First-principles data

Mn6Al2GaSi3 [Immm]; optB88-vdW+SOC; total magnetic moment per atom: 0.96 μ_B/atom
Mn$_{4}$BeSe$_{2}$Te$_{3}$ [Cm, no. 8]; HSE06 hybrid DFT (remark: not the ground state); total magnetic moment per atom: 2.00 μ_B/atom
Ni$_{3}$CuRh$_{2}$ [Cmmm, no. 65]; r2SCAN meta-GGA; total magnetic moment per atom: 0.71 μ_B/atom
ilmenite IrMnO$_{3}$; HSE06 hybrid DFT (remark: not the ground state); total magnetic moment per atom: 0.00 μ_B/atom
HgRhF6 [R-3]; N12; total magnetic moment per atom: 0.12 μ_B/atom
Nb3Fe [Fm-3m], on the lattice of Nb3Ru; HSE06 hybrid DFT; total magnetic moment per atom: 0.40 μ_B/atom
MnTe [Cmc2$_{1}$, no. 36]; PBEsol+SOC; total magnetic moment per atom: 0.00 μ_B/atom
MoBr$_{3}$ [R$\bar{3}$c, no. 167]; HSE06 hybrid DFT (remark: not the ground state; doubtful: two programs disagree under PBEsol); total magnetic moment per atom: 0.75 μ_B/atom
Fe$_{2}$PbI$_{6}$ [C2/m, no. 12]; rVV10; total magnetic moment per atom: 0.89 μ_B/atom
Ti3AuN [Pm-3m], +2% biaxial strain in the (001) plane; HISS (remark: doubtful: the cells may be in different spin or electronic states, so their differences needn't come from the stated change); total magnetic moment per atom: 0.32 μ_B/atom
CuAcSO$_{6}$ [P312, no. 149]; r2SCAN meta-GGA; total magnetic moment per atom: 0.22 μ_B/atom
FeMn3Al4 [P4/mmm]; r2SCAN meta-GGA; total magnetic moment per atom: 1.07 μ_B/atom
Cr$_{2}$MnS$_{4}$ [P$\bar{1}$, no. 2]; AM05; total magnetic moment per atom: 0.00 μ_B/atom; vs measured: Cr2MnS4 (spinel, Fd-3m): saturation moment per atom = 0.186 μB (low temperature, canted Mn sublattice)
RhCo3Zn4 [P4/mmm], on the lattice of RhPt3Zn4; PBEsol+SOC; total magnetic moment per atom: 0.32 μ_B/atom
Ca2IrNi [R3m]; HSEsol; total magnetic moment per atom: 0.06 μ_B/atom
InScDy$_{2}$O [P4/mmm, no. 123]; WC; total magnetic moment per atom: 1.81 μ_B/atom